Computed values

## Ti3Ni4As4 (I-42m)
r2SCAN results
average partial charge on titanium by Bader partitioning: 1.46 e
average partial charge on nickel by Bader partitioning: -0.41 e
average partial charge on arsenic by Bader partitioning: -0.68 e

## YPdPtSn (F-43m)
r2SCAN results
average partial charge on yttrium by Bader partitioning: 1.75 e
average partial charge on palladium by Bader partitioning: -0.72 e
average partial charge on platinum by Bader partitioning: -1.36 e
average partial charge on tin by Bader partitioning: 0.32 e

## InAsSe3 (Cmc21)
r2SCAN+rVV10 results
average partial charge on indium by Bader partitioning: 1.20 e
average partial charge on arsenic by Bader partitioning: 0.62 e
average partial charge on selenium by Bader partitioning: -0.61 e

## tetragonal AlVAsO$_{6}$ (P4$_{2}$nm, no. 102)
r2SCAN+U results
average partial charge on aluminum by Bader partitioning: 2.60 e
average partial charge on vanadium by Bader partitioning: 2.26 e
average partial charge on arsenic by Bader partitioning: 2.91 e
average partial charge on oxygen by Bader partitioning: -1.30 e

## PdAg2Au (P4/mmm)
r2SCAN results
average partial charge on palladium by Bader partitioning: -0.10 e
average partial charge on silver by Bader partitioning: 0.18 e
average partial charge on gold by Bader partitioning: -0.27 e

## orthorhombic Hf$_{2}$Rh$_{3}$Pt$_{3}$ (Pmmm, no. 47)
r2SCAN results
average partial charge on hafnium by Bader partitioning: 1.89 e
average partial charge on rhodium by Bader partitioning: -0.44 e
average partial charge on platinum by Bader partitioning: -0.82 e

## Cu3VO4 (I-42m)
r2SCAN results
average partial charge on copper by Bader partitioning: 0.83 e
average partial charge on vanadium by Bader partitioning: 2.12 e
average partial charge on oxygen by Bader partitioning: -1.15 e

## AuCu3-type UIr$_{3}$
r2SCAN results
average partial charge on uranium by Bader partitioning: 1.64 e
average partial charge on iridium by Bader partitioning: -0.55 e

## rhombohedral RaSiH$_{6}$ (R$\bar{3}$m, no. 166)
r2SCAN results
average partial charge on radium by Bader partitioning: 1.54 e
average partial charge on silicon by Bader partitioning: 2.81 e
average partial charge on hydrogen by Bader partitioning: -0.72 e

## monoclinic NdBiO$_{4}$ (P2/c, no. 13)
r2SCAN results
average partial charge on neodymium by Bader partitioning: 2.28 e
average partial charge on bismuth by Bader partitioning: 2.55 e
average partial charge on oxygen by Bader partitioning: -1.21 e

## trigonal CaMn$_{2}$As$_{2}$ (P$\bar{3}$m1, no. 164)
r2SCAN results
average partial charge on calcium by Bader partitioning: 1.45 e
average partial charge on manganese by Bader partitioning: 0.84 e
average partial charge on arsenic by Bader partitioning: -1.57 e

## trigonal SrAgIrF$_{6}$ (P$\bar{3}$1c, no. 163)
r2SCAN results
average partial charge on silver by Bader partitioning: 0.81 e
average partial charge on strontium by Bader partitioning: 1.75 e
average partial charge on iridium by Bader partitioning: 1.67 e
average partial charge on fluorine by Bader partitioning: -0.71 e

## monoclinic Ba$_{8}$PtAs$_{2}$ (C2/m, no. 12)
r2SCAN results
average partial charge on barium by Bader partitioning: 0.74 e
average partial charge on platinum by Bader partitioning: -1.95 e
average partial charge on arsenic by Bader partitioning: -1.98 e

## Ba3Sc2MoO9 (P-3m1)
r2SCAN results
average partial charge on barium by Bader partitioning: 1.59 e
average partial charge on scandium by Bader partitioning: 2.07 e
average partial charge on molybdenum by Bader partitioning: 2.85 e
average partial charge on oxygen by Bader partitioning: -1.31 e

## EuZn2As2 (P-3m1)
r2SCAN results
average partial charge on europium by Bader partitioning: 1.37 e
average partial charge on zinc by Bader partitioning: 0.54 e
average partial charge on arsenic by Bader partitioning: -1.23 e

## La5MgIn6 (Immm)
r2SCAN results
average partial charge on lanthanum by Bader partitioning: 1.17 e
average partial charge on magnesium by Bader partitioning: 1.41 e
average partial charge on indium by Bader partitioning: -1.21 e